r²SCAN gives a Si atom occupying an Al lattice site next to a N atom occupying an O lattice site in rhombohedral lanthanum aluminium oxide (R-3c, rhombohedral) (charge 0, C1 symmetry, atom: the defect's Si, with 1 N and 5 O as neighbours) a single-atom spring constant k_max along the stiffest direction with all other atoms clamped of 26.8 eV/Å², an intermediate principal value of the onsite force-constant tensor Φ_ii (all other atoms clamped) of 21.0 eV/Å² and a minimum principal value of the onsite force-constant tensor Φ_ii (all other atoms clamped) of 20.7 eV/Å². r2SCAN on HSE06 geometries gives an Al vacancy defect next to a Ge atom occupying an Al lattice site in wurtzite aluminium nitride (P6₃mc, hexagonal) (charge 0, spin 1, about C1 symmetry, nucleus: Al with 4 N at 1.87 to 1.89 Å, 1.87 Å from the atom with the most spin, the lower in isotropic coupling's size of 2 such) (remark: the isotropic part lacks core polarization) a ²⁷Al isotropic hyperfine coupling constant of -13.8 MHz and a b(²⁷Al) = (A_∥ − A_iso)/2 of 0.50 MHz.